ordered Cd0.2Hg0.8Se0.2Te0.8 in Imm2, (010) surface, t_film = 9.1 Å / PBEsol / surface energy 0.2 J m⁻²
Ca2NiCuSn4 in Amm2, (010) surface, 8.7 Å film / HSE06 (remark: doubtful: it includes the strain energy of another functional's geometry) / surface energy 0.7 J m⁻²
hexagonal FeNiGe, (11-20) surface, t_film = 8.0 Å / N12 (remark: not the ground state; doubtful: it includes the strain energy of another functional's geometry) / surface energy 1.8 J m⁻²
CoNi4 in I4/m, (110) surface, t_film = 7.8 Å / HSE06 (remark: doubtful: it includes the strain energy of another functional's geometry) / surface energy 2.1 J m⁻²
TiMnRuSn in F-43m, (110) surface, t_film = 6.5 Å / MACE-MPA-0 (machine-learned potential) / surface energy 1.6 J m⁻²
CaRhBi in Pnma, (010) surface, t_film = 4.7 Å / r²SCAN / surface energy 0.6 J m⁻²
Ru2IrSi3 in P4/mmm, (101) surface, 8.4 Å film / mBEEF (remark: doubtful: it includes the strain energy of another functional's geometry) / surface energy 1.9 J m⁻²
inverse Heusler Fe2CoSi in F-43m, (110) surface, t_film = 3.9 Å / HSE06 (remark: doubtful: it includes the strain energy of another functional's geometry) / surface energy 1.6 J m⁻²
YNbSn in P4/nmm, (100) surface, t_film = 10.4 Å / rev-vdW-DF2 (remark: doubtful: it includes the strain energy of another functional's geometry) / surface energy 1.5 J m⁻²
Au2Zn2In in P4/mbm, (100) surface, 7.8 Å film / HISS+SOC (remark: doubtful: it includes the strain energy of another functional's geometry) / surface energy 0.8 J m⁻²
VPt8 in I4/mmm, (110) surface, 5.9 Å film / HSEsol (remark: doubtful: it includes the strain energy of another functional's geometry) / surface energy 2.1 J m⁻²
ordered HgSe0.5Te0.5 in P-4m2, (100) surface, t_film = 11.2 Å / r²SCAN / surface energy 0.2 J m⁻²
VW in Imma, (001) surface, t_film = 17.4 Å / PET-OMAD-S (machine-learned potential) / surface energy 3.1 J m⁻²
Fe4CoPt2Ni in P4mm, (110) surface, 5.7 Å film / MACE-MPA-0 (machine-learned potential) / surface energy 2.1 J m⁻²
Ru2RhPt in P4mm, (110) surface, t_film = 3.8 Å / PET-MAD-S 1.6 (machine-learned potential) / surface energy 2.6 J m⁻²
CdSn3Te4 in P4/mmm, (110) surface, t_film = 6.2 Å / HSE06 (remark: doubtful: it includes the strain energy of another functional's geometry) / surface energy 0.1 J m⁻²
Co5NiGa6 in Cmmm, (010) surface, t_film = 6.0 Å / WC (remark: doubtful: it includes the strain energy of another functional's geometry) / surface energy 1.7 J m⁻²
Co2NiAgAl4 in Cmmm, (100) surface, 9.1 Å film / PET-OMat-S (machine-learned potential) / surface energy 1.7 J m⁻²
V2Pt in I4/mmm, (001) surface, t_film = 11.8 Å / GAM (remark: doubtful: it includes the strain energy of another functional's geometry) / surface energy 3.7 J m⁻²
Au4InSnSb2 in I4/mmm, (100) surface, 8.5 Å film / r²SCAN / surface energy 0.4 J m⁻²
PtGeTe in Pca2_1, (010) surface, t_film = 12.6 Å / PBEsol / surface energy 0.7 J m⁻²
Sr2BiF2 in I4/mmm, (101) surface, 15.5 Å film / PET-MAD-S 1.6 (machine-learned potential) / surface energy 0.7 J m⁻²
ordered Mg0.6Hg0.4Se in I-4m2, (100) surface, t_film = 4.3 Å / r2SCAN+rVV10 / surface energy 0.4 J m⁻²
Sr2Pt2GaAl in Ibam, (110) surface, 11.4 Å film / BEEF-vdW (remark: doubtful: it includes the strain energy of another functional's geometry) / surface energy 0.8 J m⁻²